Simulation summary

With DFT-LDA, we obtain for (La, Cl) co-doped anatase TiO$_{2}$ (1 La_Ti + 1 Cl_O in 8 f.u.) (lowest-energy config. found, zero-stress cell, s.g. Cm, ideal-anatase axes a ≤ b, monodomain, const. strain, 0 K) (remark: the same calculation in r2SCAN+rVV10 missed its lab check; the anatase cell is partly reconstructed; its symmetry isn't settled) a ΔD/(ε$_{0}$ ΔE) along a between E = ±1 MV/cm of 37.2, a polarization change ΔP along a under an applied field of 1 MV/cm of 3.21 μC cm⁻² and a W$_{st}$ (1 MV/cm, E ∥ a) of 1.59 J/cm³. With GGA-PBEsol, we obtain for rutile-structured TiO$_{2}$ with 2 yttrium substituted for titanium and 1 missing oxygen atom per 24 formula units (configuration: lowest energy found, geometry: stress-free, space group: P1, axes: ideal rutile with a ≤ b, single domain, 0 K, fixed strain) (remark: the same calculation in r2SCAN+rVV10 missed its lab check; the rutile cell can't hold a distortion that may lower it; seems to include a switch that may be irreversible; the cell is polar, so this may be a frozen ferroelectric's response; undoped rutile TiO2 comes out much too soft) a relative permittivity ε$_{r}$ in the c direction from the D–E chord between ±1 MV/cm of 232, an electric polarisation induced by a 1 MV/cm field in the less polarisable sense of the c axis of 15.46 μC cm⁻², a stored energy density at 1 MV/cm along c (stiffer field polarity) of 6.73 J/cm³, a polarization change ΔP from 0 to 1 MV/cm along the softer of the ±c directions of 25.40 μC cm⁻² and an energy stored per unit volume at 1 MV/cm with the field along c in the more easily polarised sense of 8.13 J/cm³. With DFT-LDA, we obtain for perovskite-phase CaTiO$_{3}$ with Sn occupying 7 of the Ti sites in 8 formula units (single SQS realization, relaxed to zero stress then held at constant strain, P$\bar{1}$ symmetry, a ≤ b ≤ c in the pseudocubic frame, monodomain state at 0 K) (remark: not checked against measurements; r2SCAN+rVV10 overestimates undoped CaTiO3's permittivity) a ΔD/(ε$_{0}$ ΔE) along a between E = ±1 MV/cm of 26.5, a polarization change ΔP along a under an applied field of 1 MV/cm of 2.26 μC cm⁻² and a W$_{st}$ (1 MV/cm, E ∥ a) of 1.13 J/cm³. Calculations on rutile TiO2 with 6 Ge for Ti in 8 formula units (one quasi-random cell, stress-free, space group Imm2, the ideal rutile cell's axes a ≤ b, single domain at 0 K and fixed strain) with GGA-PBEsol (remark: the same calculation in r2SCAN+rVV10 missed its lab check; undoped rutile TiO2 comes out much too soft) yield an effective dielectric constant along the b axis over a ±1 MV/cm field range of 67.9, a ΔP$_{b}$ from 0 to 1 MV/cm (E ∥ b) of 5.92 μC cm⁻² and a b-axis energy storage density (ESD) at 1 MV/cm of 2.34 J/cm³. With r2SCAN+rVV10 with PBEsol's Born charges and ε∞, we obtain for the 12-formula-unit anatase TiO$_{2}$ cell containing 2 Gd_Ti and 1 oxygen vacancy (V_O) (minimum-energy configuration among those examined, no residual stress, sp. gr. P1, anatase parent-cell axes (a ≤ b), monodomain at constant strain and 0 K) (remark: this method missed its lab check; the anatase cell is partly reconstructed) an effective dielectric constant along the b axis over a ±1 MV/cm field range of 31.6, a field-induced polarization at 1 MV/cm along the b axis, for the stiffer field polarity of 2.66 μC cm⁻², a charged energy density for a b-axis field of 1 MV/cm with the dielectrically stiffer polarity of 1.32 J/cm³, an electric-field-induced polarisation under 1 MV/cm in the more polarisable sense of the b axis of 2.76 μC cm⁻² and a volumetric capacitive energy density at 1 MV cm⁻¹ along b, for the field sign giving the larger induced polarization of 1.38 J/cm³. Calculations on BaSnO$_{3}$ perovskite (single-domain (111) film, +2% epitaxial strain, R$\bar{3}$c phase, pseudocubic setting a ≤ b ≤ c, T = 0 K, fixed strain) with DFT-LDA (remark: not checked against measurements; functionals give different space groups) yield a large-signal out-of-plane permittivity over ±1 MV/cm of 20.5, an induced polarization along the film normal at E = 1 MV/cm of 1.73 μC cm⁻² and an out-of-plane energy storage density at 1 MV/cm of 0.86 J/cm³. Calculations on the Ruddlesden-Popper phase Sr$_{3}$Ti$_{2}$O$_{7}$ ((001) film at +3% biaxial strain, space group Cmc21, the ideal Ruddlesden-Popper cell's axes a ≤ b, single domain at 0 K and fixed strain) with GGA-PBEsol (remark: the same calculation in r2SCAN+rVV10 missed its lab check; the cell is polar, so this may be a frozen ferroelectric's response) yield a large-signal out-of-plane permittivity over ±1 MV/cm of 22.1, an induced polarization along the film normal at E = 1 MV/cm of 1.87 μC cm⁻² and an out-of-plane energy storage density at 1 MV/cm of 0.93 J/cm³. Calculations on perovskite SrHfO3 with 6 Ba for Sr in 8 formula units (one quasi-random cell, stress-free, space group P2/m, pseudocubic axes a ≤ b ≤ c, single domain at 0 K and fixed strain) with r2SCAN+rVV10 with PBEsol's Born charges and ε∞ (remark: not checked against measurements; its symmetry isn't settled) yield an effective dielectric constant along the b axis over a ±1 MV/cm field range of 38.7, a ΔP$_{b}$ from 0 to 1 MV/cm (E ∥ b) of 3.34 μC cm⁻² and a b-axis energy storage density (ESD) at 1 MV/cm of 1.66 J/cm³. Calculations on a (111) superlattice of perovskite SrTiO3 and BaTiO3 (1 and 3 cation planes in turn, stress-free, space group R3m, pseudocubic axes a ≤ b ≤ c, single domain at 0 K and fixed strain) with DFT-LDA (remark: the same calculation in r2SCAN+rVV10 missed its lab check; seems to include a switch that may be irreversible; the cell is polar, so this may be a frozen ferroelectric's response; omits the quantum motion that keeps real SrTiO3 non-polar) yield a dielectric constant perpendicular to the layers from a finite difference between ±1 MV/cm of 347, a polarization induced by 1 MV/cm (normal to the layers, in the stiffer sense) of 5.99 μC/cm², an energy density stored at 1 MV/cm (normal to the layers, in the stiffer sense) of 2.82 J/cm³, a polarization induced by 1 MV/cm (normal to the layers, in the softer sense) of 55.25 μC/cm² and an energy density stored at 1 MV/cm (normal to the layers, in the softer sense) of 2.88 J/cm³. With GGA-PBEsol, we obtain for a rutile TiO$_{2}$ supercell (12 formula units) containing 2 oxygen vacancies and 4 Al substituting for Ti (lowest arrangement found, stress-free, space group Pmma, the ideal rutile cell's axes a ≤ b, single domain at 0 K and fixed strain) (remark: the same calculation in r2SCAN+rVV10 missed its lab check; undoped rutile TiO2 comes out much too soft) a relative permittivity ε$_{r}$ in the c direction from the D–E chord between ±1 MV/cm of 44.8, a c-axis induced polarization at E = 1 MV/cm of 3.87 μC cm⁻² and an ESD at 1 MV/cm along c of 1.92 J/cm³. With r2SCAN+rVV10 with PBEsol's Born charges and ε∞, we obtain for perovskite-phase SrTiO$_{3}$ with Zr occupying 1 of the Ti sites in 4 formula units (monodomain P1 phase in a (110) film, misfit strain u$_{m}$ = +2%, pseudocubic axes a ≤ b, constant-strain conditions, T = 0 K) (remark: this method missed its lab check; for one orientation of the dopants; the field probably drives it into or near another form; the cell is polar, so this may be a frozen ferroelectric's response; omits the quantum motion that keeps real SrTiO3 non-polar) a large-signal out-of-plane permittivity over ±1 MV/cm of 143, a polarisation response to a 1 MV/cm field normal to the film, in the less polarisable sense of 6.72 μC cm⁻² and a stored energy density at an out-of-plane field of 1 MV/cm in the stiffer direction of 3.44 J/cm³. Calculations on a rutile-based superlattice of TiO$_{2}$ and GeO$_{2}$ layered parallel to the (100) plane (repeated bilayer of 7 and 1 cation planes, free of stress, P2/m structure, ideal rutile basis, constant-strain monodomain values at 0 K) with r2SCAN+rVV10 with PBEsol's Born charges and ε∞ (remark: this method missed its lab check; undoped rutile TiO2 comes out much too soft) yield a dielectric constant perpendicular to the layers from a finite difference between ±1 MV/cm of 82.9, an electric-field-induced polarisation along the stacking direction at 1 MV/cm of 7.26 μC cm⁻² and a volumetric energy density on charging to 1 MV cm⁻¹ perpendicular to the layer planes of 3.63 J/cm³. Calculations on a rutile-based superlattice of TiO$_{2}$ and HfO$_{2}$ layered parallel to the (110) plane (3 and 1 cation planes in turn, stress-free, space group Pm, the ideal rutile cell's axes a ≤ b, single domain at 0 K and fixed strain) with GGA-PBEsol (remark: the same calculation in r2SCAN+rVV10 missed its lab check; the rutile cell can't hold a distortion that may lower it; the cell is polar, so this may be a frozen ferroelectric's response; undoped rutile TiO2 comes out much too soft) yield a dielectric constant perpendicular to the layers from a finite difference between ±1 MV/cm of 89.2, an electric-field-induced polarisation along the stacking direction at 1 MV/cm of 7.81 μC cm⁻² and a volumetric energy density on charging to 1 MV cm⁻¹ perpendicular to the layer planes of 3.85 J/cm³. With GGA-PBEsol, we obtain for a rutile-based superlattice of TiO$_{2}$ and GeO$_{2}$ layered parallel to the (100) plane (1 and 1 cation planes in turn, stress-free, space group Cmmm, the ideal rutile cell's axes, single domain at 0 K and fixed strain) (remark: the same calculation in r2SCAN+rVV10 missed its lab check; undoped rutile TiO2 comes out much too soft) a dielectric constant perpendicular to the layers from a finite difference between ±1 MV/cm of 32.4, an electric-field-induced polarisation along the stacking direction at 1 MV/cm of 2.78 μC cm⁻² and a volumetric energy density on charging to 1 MV cm⁻¹ perpendicular to the layer planes of 1.39 J/cm³. With GGA-PBEsol, we obtain for a rutile-based superlattice of TiO$_{2}$ and ZrO$_{2}$ layered parallel to the (110) plane (1 and 3 cation planes in turn, stress-free, space group Pm, the ideal rutile cell's axes a ≤ b, single domain at 0 K and fixed strain) (remark: the same calculation in r2SCAN+rVV10 missed its lab check; the cell is polar, so this may be a frozen ferroelectric's response; undoped rutile TiO2 comes out much too soft) a dielectric constant perpendicular to the layers from a finite difference between ±1 MV/cm of 42.9, an electric-field-induced polarisation along the stacking direction at 1 MV/cm of 3.71 μC cm⁻² and a volumetric energy density on charging to 1 MV cm⁻¹ perpendicular to the layer planes of 1.84 J/cm³. Calculations on rutile TiO$_{2}$ codoped with 1 Sc_Ti and 1 F_O per 16 f.u. (minimum-energy arrangement among those tried, cell and ions relaxed to zero stress, Cm, a ≤ b along the undistorted rutile axes, single-domain state, fixed cell, 0 K) with r2SCAN+rVV10 with PBEsol's Born charges and ε∞ (remark: this method missed its lab check; functionals disagree on how polar it is; the cell is polar, so this may be a frozen ferroelectric's response; undoped rutile TiO2 comes out much too soft) yield a relative permittivity ε$_{r}$ in the c direction from the D–E chord between ±1 MV/cm of 277, an electric polarisation induced by a 1 MV/cm field in the less polarisable sense of the c axis of 23.45 μC cm⁻², a stored energy density at 1 MV/cm along c (stiffer field polarity) of 9.17 J/cm³, a polarization change ΔP from 0 to 1 MV/cm along the softer of the ±c directions of 25.37 μC cm⁻² and an energy stored per unit volume at 1 MV/cm with the field along c in the more easily polarised sense of 9.39 J/cm³.